First-principles data

[MACE-MPA-0 (machine-learned potential)] Hg2SeTe (space group I2_12_12_1): energy measured from that of the P-4m2 ordering with an unlike-pair fraction of 33% = -2.226 meV/atom
[HSE] Pu2SOF2 (space group P-4m2), P-4m2 order with 67% unlike pairs (remark: doubtful: it includes the strain energy of another functional's geometry): energy measured from that of the P-4m2 ordering with an unlike-pair fraction of 33% = -117.8 meV/atom